Simulation summary

With r2SCAN, we obtain for the point defect Ni_i in Ta3Si (space group P42/n) a single-atom nickel binding energy in the host of -2.11 eV, a relaxation volume of one Ni interstitial of 13.2 Å3 and a change in total magnetic moment of the cell on adding one Ni atom of 0.00 μB.
With r2SCAN, we obtain for the point defect Ni_i in GaInO2 (space group R-3m) (remark: may include the filling of a band) a single-atom nickel binding energy in the host of -2.03 eV.
With r2SCAN, we obtain for interstitial Ni in WMo (space group Fd-3m) a single-atom nickel binding energy in the host of -6.13 eV, a relaxation volume of one Ni interstitial of 18.0 Å3 and a change in total magnetic moment of the cell on adding one Ni atom of 0.00 μB.
With r2SCAN, we obtain for the point defect Ni_i in V4SiC2 (space group Cmcm) a single-atom nickel binding energy in the host of -2.51 eV, a relaxation volume of one Ni interstitial of 13.9 Å3 and a change in total magnetic moment of the cell on adding one Ni atom of 0.00 μB.